First-principles data

With r2SCAN, we obtain for monoclinic Au1 Cu1 Si2 (space group P2/m) an elastic tensor component C$_{44}$ of 66.3 GPa, an elastic tensor component C$_{55}$ of 55.9 GPa, an elastic tensor component C$_{66}$ of 26.7 GPa, an elastic tensor component C$_{15}$ of 20.2 GPa, an elastic tensor component C$_{25}$ of 21.8 GPa and an elastic tensor component C$_{35}$ of 60.9 GPa. Calculations on tetragonal Pd4 Pt4 Te1 (space group I4/mmm) with r2SCAN yield an elastic tensor component C$_{11}$ of 276 GPa, an elastic tensor component C$_{12}$ of 147 GPa, an elastic tensor component C$_{13}$ of 184 GPa, an elastic tensor component C$_{33}$ of 247 GPa, an elastic tensor component C$_{44}$ of 67.4 GPa and an elastic tensor component C$_{66}$ of 26.8 GPa. Calculations on orthorhombic Co1 La1 Zn2 (space group Cmcm) with r2SCAN yield an elastic tensor component C$_{44}$ of 42.8 GPa, an elastic tensor component C$_{55}$ of 70.8 GPa and an elastic tensor component C$_{66}$ of 38.0 GPa. With r2SCAN, we obtain for Sr3Al2Sn4 (space group C2/m) an elastic tensor component C$_{46}$ of -0.5 GPa. Calculations on orthorhombic Ru1 Sc1 Zr2 (space group Immm) with r2SCAN yield an elastic tensor component C$_{44}$ of 58.9 GPa, an elastic tensor component C$_{55}$ of 78.7 GPa and an elastic tensor component C$_{66}$ of 45.0 GPa. With r2SCAN, we obtain for trigonal C2 Cr6 N1 (space group P$\bar{3}$1m) an elastic tensor component C$_{11}$ of 337 GPa, an elastic tensor component C$_{12}$ of 73.5 GPa, an elastic tensor component C$_{13}$ of 83.9 GPa, an elastic tensor component C$_{33}$ of 314 GPa, an elastic tensor component C$_{44}$ of 136 GPa and an elastic tensor component C$_{15}$ of 4.6 GPa. With r2SCAN, we obtain for monoclinic Cr1 Na1 P2 S6 (space group P2$_{1}$/c) an elastic tensor component C$_{11}$ of 13.8 GPa, an elastic tensor component C$_{12}$ of 3.2 GPa, an elastic tensor component C$_{13}$ of 11.7 GPa, an elastic tensor component C$_{22}$ of 82.3 GPa, an elastic tensor component C$_{23}$ of 18.3 GPa and an elastic tensor component C$_{33}$ of 45.5 GPa. With r2SCAN+U, we obtain for triclinic La4 Mg1 Mo2 O12 (space group P$\bar{1}$) an elastic tensor component C$_{24}$ of -10.8 GPa, an elastic tensor component C$_{25}$ of 9.8 GPa, an elastic tensor component C$_{26}$ of -2.3 GPa, an elastic tensor component C$_{34}$ of -2.3 GPa, an elastic tensor component C$_{35}$ of 5.2 GPa and an elastic tensor component C$_{36}$ of -0.7 GPa. With r2SCAN, we obtain for orthorhombic Ag4 Ba1 Si2 (space group Cmmm) an elastic tensor component C$_{11}$ of 120 GPa, an elastic tensor component C$_{12}$ of 65.0 GPa, an elastic tensor component C$_{13}$ of 33.5 GPa, an elastic tensor component C$_{22}$ of 107 GPa, an elastic tensor component C$_{23}$ of 67.2 GPa and an elastic tensor component C$_{33}$ of 123 GPa. Calculations on CaLa2Cr2Ti2O12 (space group C2) with r2SCAN+U yield an elastic tensor component C$_{46}$ of -5.0 GPa. With r2SCAN, we obtain for monoclinic As2 Cl1 Nd5 O10 (space group C2/m) an elastic tensor component C$_{11}$ of 225 GPa, an elastic tensor component C$_{12}$ of 85.6 GPa, an elastic tensor component C$_{13}$ of 72.2 GPa, an elastic tensor component C$_{22}$ of 189 GPa, an elastic tensor component C$_{23}$ of 43.0 GPa and an elastic tensor component C$_{33}$ of 137 GPa. Calculations on cubic Al1 Mg3 (space group Pm$\bar{3}$m) with r2SCAN yield an elastic tensor component C$_{11}$ of 78.3 GPa, an elastic tensor component C$_{12}$ of 33.4 GPa and an elastic tensor component C$_{44}$ of 31.9 GPa.